Q: What does r2SCAN+rVV10 give for a Si atom (in I2Si; bonded to 2 I, and to Ta of the surface) of reacted SiI4 (split into I2Si (on Ta) and 2 × I (on Ta)) on clean c-TaN(100) with a distorted structure (adsorbate coverage of 0.65 per nm²) (remark: the thin slab distorts; the surface is metastable, as it has a lower form; other products may be lower)?
A: The shortest bond length Si-I is 2.79 Å, the longest bond length Si-I is 2.85 Å, the bond length Si-Ta (to the surface) is 2.72 Å and the height above the adsorbate-free surface's top heavy atom is 2.2 Å.